DFT results

compound & case & method & remark & Bader partial charge q of the O reaction center in the transition state [e] & Bader partial charge q of the H reaction center in the transition state [e] & Bader partial charge q of the B reaction center in the transition state [e] & Bader partial charge q of the F reaction center in the transition state [e] \\
\hline
OH-functionalized amorphous SiO$_2$ (4.1 groups/nm²) & reaction O-H* + O-BF2* → (O)2BF* + HF (later ligand exchange; following O-H* + BF3 → O-BF2* + HF; the grafted B is bonded to one O and one OH of the surface), 1.45 nm² cell & r2SCAN+rVV10 & one patch of a glass that a learned potential made; charges from the smooth valence density & -1.62 & 0.69 & 2.46 & -0.80 \\